First-principles data

[rev-vdW-DF2] bare Ir(111), ordered monolayer of the amine C10H6F17N (R-NH2 → RNH2*, R = 1H,1H,2H,2H-perfluorodecyl), 3.14 molecules per nm², 2 per cell: total number of gauche linkages in the tails = 0 per cell, average number of bonds formed with the substrate = 1 per molecule, average distance from the adsorbate's N to the surface Ir atoms it is bonded to = 2.18 Å
[LAK on r²SCAN geometries] amorphous Ga-Zn-O with Ga:Zn = 5:1, O atom (bonded to 3 Ga and 1 Zn at 1.89 to 2.27 Å), defect-free quenched configuration #7 (remark: such values missed their lab check; a learned potential made the glass): C_Q (e²qQ/h) of ¹⁷O = 4.10 MHz
[LAK ΔSCF on r²SCAN geometries] amorphous 1:4:1 indium-gallium-zinc oxide, Ga atom (with a share of the trapped electrons; neighbours O at 1.88, 1.95 and 1.95 Å; nearest metal In at 3.01 Å; 1.35 Å from the defect) at an O vacancy (charge 0; the missing O was bonded to 1 In and 2 Ga; nearest metals Ga at 1.3 Å, In at 1.9 Å, Ga at 2.0 Å, Zn at 3.3 Å and Ga at 3.4 Å) (remark: not checked against measurements; a learned potential made the glass): ΔBE(Ga 2p) relative to the Ga mean in the defect-free film = -0.44 eV
[rev-vdW-DF2] HCOO adsorbed on Ru(0001) precovered with 1.3 chd per nm², 1.59 nm² cell, chd: 1,3-cyclohexadiene (remark: this method missed its lab check on clean surfaces; the search may have missed a lower arrangement of the layer; the clean surface's cell may differ in width): adsorption energy difference from the bare surface (positive if weaker) = -0.07 eV
[ωB97M-V/C-PCM//B3LYP-D4] Si–O bond cleavage in Si(OH)3-OSi(OH)3 (a cluster model of SiO2) by HF in aqueous solution, plus 4 explicit H2O, etchant conc. 1 M, proceeding associatively (remark: this method missed its lab check; the change with temperature is unreliable): log10 of the Eyring rate constant per bond (s⁻¹) at 80 °C and 1 M etchant = 1.6
[rev-vdW-DF2//r²SCAN+rVV10] α-Al2O3(0001) bearing 5.1 terminal OH and 5.1 bridging OH per nm² (hydroxylated), reaction O-H* + ZrCl4 → O-ZrCl3* + HCl (first ligand exchange), simulation cell of area 1.37 nm² (remark: r2SCAN+rVV10 missed its lab check on barriers): saddle-point energy relative to the reactant asymptote = -0.57 eV, reverse barrier from the adsorbed products = 0.23 eV
[HISS] wurtzite GaN in P63mc, P on N's site next to interstitial F, net spin 0 μB at charge +1 and 1 μB at charge 0 (remark: one charge is never the lowest (negative U); this method missed its lab check): trap level E_t − E_v (+/0) = 2.23 eV, trap depth E_c − E_t (+/0) = 1.83 eV
[PBE0-D3(BJ)/SMD//B3LYP-D4] aqueous cleavage of the Hf-O bond in Hf(OH)3-OZr(OH)3 (cluster model of doped or mixed HfO2) by H2O2 with its O-O bond intact, 3 extra explicit H2O, [etchant] = 1 M, incoming ligand coordinates to the metal first (remark: this method missed its lab check; includes the metal's uptake of water; the metal may hold too few waters; forms with a further bridge, which can be much lower, were left out): ΔG‡ of TS4 measured from the separated reactants at 25 °C (Hf–O scission and H transfer) = -34.8 kJ/mol, relative Gibbs energy of the post-reaction complex (25 °C, separated reactants as zero) = -56.3 kJ/mol
[LDA on r²SCAN+rVV10 geometries] ferroelectric Pca2_1 HfO2(111) film sandwiched between Ru(0001) electrodes under short-circuit conditions, 6 cation planes thick, hcp Ru strained to fit the film, abrupt single-domain model, polarization counted from cubic fluorite, with 1 O added for each outermost cation at its top interface, polarized away from the top interface (remark: not checked against measurements): electric field in the film perpendicular to the interfaces (positive in the polarisation direction) = -3.8 MV/cm
[r²SCAN + harmonic transition-state theory] CoSi2 in Fm-3m, H migration by the interstitial mechanism, no tunneling (remark: not checked against measurements): ratio of the diffusion coefficient of deuterium to that of hydrogen at 100 °C = 0.62, ratio of the diffusion coefficient of deuterium to that of hydrogen at 400 °C = 0.67, ratio of the diffusion coefficient of deuterium to that of hydrogen at 800 °C = 0.69
[harmonic transition-state theory on r²SCAN+rVV10//rev-vdW-DF2] Ta(CH3)3Cl2* dissociation to Ta(CH3)2Cl2* and CH3* on the Si-terminated TaSi2(10-12) surface at a precoverage of 13.8 H nm⁻², A = 1.53 nm² (remark: the same calculation in rev-vdW-DF2 missed its lab check on clean surfaces' barriers; the surface itself rearranges; may be too fast, as any rise to the separated fragments isn't counted): log10 of the rate constant of the forward reaction in s⁻¹ at 200 °C = 1.1, log10 of the rate constant of the forward reaction in s⁻¹ at 300 °C = 2.9, log10 of the rate constant of the forward reaction in s⁻¹ at 400 °C = 4.1, log10 γ (reaction probability per gas-phase collision with the surface, no blocking by the layer, 300 °C) = -9.7
[DFT (r2SCAN)] Ag_i in amorphous AlN, total cell charge -1, mean over cells of the lowest-energy site (remark: this method missed its lab check; a learned potential made the glass): separation of the silver atom from its closest neighbor = 2.31 Å
[r²SCAN+rVV10] bare MgO(100), surface O atom (bonded to O and 3 Mg; 1.0 Å below the adsorbate-free surface's top heavy atom) beside reacted XeF2 (split into Xe (with no bond to the surface) and 2 × F (on Mg)), coverage 0.71 per nm² (remark: other products may be lower): O-O bond distance = 1.49 Å, shortest O–Mg bond = 1.93 Å, longest O–Mg bond = 2.38 Å
[DFT (r2SCAN)] amorphous 3:2:1 indium-gallium-zinc oxide, O atom (bonded to 1 In and 2 Ga; 2.74 Å from the defect) at an O vacancy holding one H (charge +1; as H on metal; the missing O was bonded to 2 In and 2 Ga; nearest metals Ga at 1.8 Å, Ga at 2.1 Å, In at 2.5 Å, In at 2.6 Å and In at 3.6 Å) (remark: such values missed their lab check; a learned potential made the glass): C_Q (e²qQ/h) of ¹⁷O = 5.08 MHz, EFG tensor asymmetry = 0.34
[RPBE ΔSCF on r²SCAN+rVV10 geometries] W(110) with one threefold-site O atom per two top-layer W atoms (2×1 periodicity), surface W atom (bonded to 2 O and 10 W, and to N of the adsorbate; 1.1 Å below the adsorbate-free surface's top heavy atom) beside the adsorbed product of the step NH3 → NH2* + H* (NH3 dissociates at a bond to H), θ = 0.88 nm⁻² (remark: its lab check passed, but had no case like this; the product may have lower forms): E_B(W 4f7/2) (E_F = 0, calibrated to one experimental line) = 31.80 eV, W 4f7/2 core-level shift with respect to the substrate line = 0.41 eV
[DFT-PBEsol] diffusion of the interstitial C along the coincidence interface of Al3Sc(111) with Si-terminated 3C-SiC(111), matched at 4:13 surface cells, rotated by 13.9°, SiC strained by 4.1% and 4.1% (remark: the same calculation in r2SCAN missed its lab check; an idealized interface): energy of the defect at the boundary minus that of the same defect in bulk Al3Sc = -0.47 eV
[PBEsol ΔSCF on r²SCAN+rVV10 geometries] bare C54-TiSi2(001), C atom (bonded to 3 H and N, and to Ti of the surface; one of 2 alike) of intact adsorbed Ta(NMe2)5, coverage 0.64 per nm² (remark: its lab check passed, but had no case like this; the thin slab distorts; the surface is metastable, as it has a lower form; at best metastable, as a reacted form is lower): E_B(C 1s) (E_F = 0, calibrated to one experimental line) = 285.78 eV
[RPBE + harmonic transition-state theory on rescaled r²SCAN geometries and vibrations] added carbon atom in amorphous Ru70Ta30, averaged over structural models, excluding tunneling (remark: not checked against measurements; for H in metallic glasses such barriers are mostly above the measured ones; a learned potential made the glass; may be off by several orders of magnitude): base-10 logarithm of the diffusivity in m²/s at 25 °C = -26.6, base-10 logarithm of the diffusivity in m²/s at 100 °C = -22.6, base-10 logarithm of the diffusivity in m²/s at 400 °C = -15.5
[hybrid DFT (HSE06)] zinc-blende AlSb, silver atom occupying an aluminum lattice site (Ag_Al) (remark: spin-orbit coupling matters here, and is left out; may be too deep; less sure for a partly filled d or f shell): trap level E_t − E_v (−/2−) = 0.76 eV, trap depth E_c − E_t (−/2−) = 0.99 eV
[DFT (r2SCAN)] α-quartz SiO2, nitrogen–hafnium complex (N_O–Hf_Si), ground-state structure at each charge state q (remark: its two charges lie on unlike sites or axes; not checked against measurements): trap level E_t − E_v (2+/+) = 0.47 eV
[r²SCAN+rVV10//rev-vdW-DF2] CH2C adsorbed on Al/Cu-terminated θ-CuAl2(101) (remark: the same calculation in rev-vdW-DF2 missed its lab check; the surface itself rearranges): formation energy referenced to gas-phase CH4 and H2 = 3.11 eV
[r²SCAN on HSE06 geometries] ordered Hf0.5Zr0.5O2 in Pc, No. 7, hydrogen–lanthanum complex (H_i–La_Zr), polar orthorhombic phase, Hf and Zr in alternate (001) planes, charge +1, spin 1/2, about C1 symmetry, nucleus: La with 8 O at 2.30 to 2.91 Å and 1 H at 2.92 Å, part of the defect, 2.31 Å from the atom with the most spin (remark: a lower, rearranged state exists): net spin within the atom's Voronoi cell = 0.034 electrons
[r²SCAN + T-matrix and Boltzmann transport] rutile SnO2 in P42/mnm, No. 136, selenium atom occupying an oxygen lattice site (Se_O), neutral, Se relaxed off-center, defect concentration 1 × 10²⁰ cm⁻³, directionally averaged (remark: this method missed its lab check): κ_lat at 300 K with boundary scattering (L = 20 nm) = 9.67 W/(m K), κ_lat at 300 K with boundary scattering (L = 100 nm) = 16.4 W/(m K), κ_lat at 300 K with boundary scattering (L = 1000 nm) = 24.7 W/(m K)
[r²SCAN+rVV10//rev-vdW-DF2] reaction Mo(CH2CHCH2)Cp(CO)2* → Mo(CH2CHCH2)(CO)2* + (Cp)* on Mo(110) precovered with 1.1 (Cp) per nm², A = 1.75 nm² (remark: the same calculation in rev-vdW-DF2 missed its lab check on clean surfaces' barriers; the saddle has no imaginary mode on a rigid slab; a lower path may have been missed; DFT didn't follow the whole path): transition-state energy relative to the gas-phase reactant = -3.65 eV
[HSE06+rVV10 on r²SCAN+rVV10 geometries] one Y atom on free-standing monolayer 1H-MoS2 with Re in place of one Mo (remark: not checked against measurements; a trap on the path costs more to leave): E_b for penetration through the sheet, from the landing site = 3.04 eV
[r²SCAN ΔSCF on r²SCAN+rVV10 geometries] beta-Ga2O3 (010) (clean surface), surface Ga atom (bonded to 4 O; 0.5 Å below the adsorbate-free surface's top heavy atom) beside reacted BCl3 (split into BCl2 (on Ga and O) and Cl (on Ga)), θ = 0.73 nm⁻² (remark: its lab check passed, but had no case like this; the surface is metastable, as it has a lower form; its calibration, in a metal, may not carry over; other products may be lower): binding energy E_b of the gallium 2p3/2 level with respect to the vacuum level of the surface without adsorbates (calibrated to one measured line) = 1123.99 eV
[DFT (r2SCAN)] amorphous 2:3:1 indium-gallium-zinc oxide, In atom (with a share of the trapped electrons; neighbours O at 2.14, 2.15 and 2.17 Å; nearest metal Ga at 2.69 Å; 1.69 Å from the defect) at an O vacancy (charge 0; the missing O was bonded to 1 In and 2 Ga; nearest metals Ga at 1.6 Å, In at 1.7 Å, Ga at 2.8 Å, Ga at 3.2 Å and Ga at 3.6 Å) (remark: a learned potential made the glass; includes a lasting rearrangement of the glass): n_s(defect) − n_s(no defect) within the same atom's sphere = 0.13
[RPBE on rescaled r²SCAN geometries] Nb in Im-3m, free-standing 1.17 nm thick (110) film, 5 atomic layers, with 6.4 H atoms/nm² adsorbed in an ordered layer on the top face, 300 K, current along [1-1-1] (remark: not checked against measurements): ballistic conductance per unit width at E − E_F = -0.2 eV = 19.7 G₀/nm, ballistic conductance per unit width at E − E_F = -0.1 eV = 18.2 G₀/nm, ballistic conductance per unit width at E − E_F = +0.1 eV = 16.4 G₀/nm, ballistic conductance per unit width at E − E_F = +0.2 eV = 15.9 G₀/nm
[optB88-vdW//rev-vdW-DF2] the reaction 1/2 [Cu(Me-amd)]2(g) → Cu(s) + 1/2 HMe-amd(g) + 1/2 CH3CHNCH3(g) + 1/2 HCN(g), HMe-amd: N,N'-dimethylacetamidine, Me-amd: N,N'-dimethylacetamidinate (remark: this method missed its lab check, putting depositions too far uphill): electronic reaction energy ΔE_r = 0.38 eV, reaction free energy at 200 °C with each gas at 1 bar = -0.53 eV, reaction free energy at 300 °C with each gas at 1 bar = -0.71 eV, reaction free energy at 400 °C with each gas at 1 bar = -0.88 eV
[r²SCAN+rVV10 on r²SCAN geometries] SrO in Fm-3m, No. 225, (210) cleavage, separated between two adjacent mixed Sr–O layers, originally 1.15 Å apart (remark: not checked against measurements; may depend on the slab's thickness): work of cleavage into two relaxed (1×1) surfaces = 2.26 J/m^2
[G0W0@ωB97X-D3(BJ)//ωB97X-D3(BJ)] gaseous Al(SiH3), name: (silyl)aluminium (remark: not checked against measurements): E_B of occupied level 2 (numbered from the HOMO, degenerate levels grouped) = 12.0 eV, E_B of occupied level 3 (numbered from the HOMO, degenerate levels grouped) = 12.1 eV, E_B of occupied level 4 (numbered from the HOMO, degenerate levels grouped) = 17.3 eV
[ωB97M-V/C-PCM//B3LYP-D4] ScF2(H2O)-NHSc(OH)2(H2O) + H2O2(aq) Sc-N bond-cleavage step without O-O scission, on a cluster model of ScN, 3 extra explicit H2O, [etchant] = 1 M, incoming ligand coordinates to the metal first (remark: this method missed its lab check; includes the metal's uptake of water; the metal may hold too few waters; forms with a further bridge, which can be much lower, were left out): Gibbs free energy of the reactant complex relative to the separated reactants at 25 °C = -97.6 kJ/mol, relative Gibbs energy of TS1 (Sc-O bond forming and H transfer, 25 °C, separated reactants taken as zero) = -72.4 kJ/mol, free energy at 25 °C of the intermediate with the bond unbroken and a new non-aqua ligand on the metal centre, relative to the isolated reactants = -119.5 kJ/mol, G_rel of transition state 2 (H transfer and Sc–N bond rupture, 25 °C, zero at the isolated reactants) = -67.1 kJ/mol, relative Gibbs energy of the post-reaction complex (25 °C, separated reactants as zero) = -180.5 kJ/mol